Calculated properties

Formula, Space group, Case, Method, Remark, Work function [eV]
RuB₂ (ruthenium diboride), -, "(110) surface slab, about 7 Å thick, with phosphorus in place of the outermost boron", r2SCAN, -, 5.08
BaMg₂PtAu(100), I4mm, 6.6 Å thick layer, r²SCAN+D3(BJ), doubtful, 3.28
ScRhGe(010), Pnma, 6.2 Å thick layer, r2SCAN, -, 4.17
SrMoNiP₂(100), I4̄m2, 7.8 Å thick layer, PBEsol, -, 3.97